First-principles data

* ScNbC2(10-10) slab [R-3m, rhombohedral], slab thickness = 5.5 Å: AM05 density of electronic states g(E) within roughly 0.2 eV on either side of the Fermi level 0.689 states/eV per atom
* chromium diboride (CrB2), (11-20)-oriented film, thickness ~7 Å, Mo replacing the outermost Cr atoms: LDA density of electronic states g(E) within roughly 0.2 eV on either side of the Fermi level 0.698 states/eV per atom, maximum site-projected spin moment 0.017 μ_B
* V2RuFe [P4/mmm, tetragonal]: GGA-PBEsol density of electronic states g(E) within roughly 0.2 eV on either side of the Fermi level 1.241 states/eV per atom, average Fermi velocity 2.228 10⁵ m/s, electron spin polarization in an energy window around EF 43.31 %, maximum site-projected spin moment 1.337 μ_B
* NbMoAs2(100) slab [Imm2, orthorhombic], slab thickness = 8.3 Å: GGA-PBE density of electronic states g(E) within roughly 0.2 eV on either side of the Fermi level 0.835 states/eV per atom
* ordered Ga0.5Al0.5(10-10) slab [R-3m, rhombohedral], slab thickness = 10.1 Å: rSCAN (remark: doubtful) density of electronic states g(E) within roughly 0.2 eV on either side of the Fermi level 0.318 states/eV per atom
* HfWO4 [Cmmm], (010) surface, 13.9 Å film: r²SCAN density of electronic states g(E) within roughly 0.2 eV on either side of the Fermi level 0.691 states/eV per atom
* LuThAl6 [P-6m2, hexagonal]: r²SCAN density of electronic states g(E) within roughly 0.2 eV on either side of the Fermi level 0.211 states/eV per atom
* Cu3Sn, (0001) film, about 9 Å thick, with Rh for the outermost Sn: GGA-PBE (remark: doubtful) density of electronic states g(E) within roughly 0.2 eV on either side of the Fermi level 0.349 states/eV per atom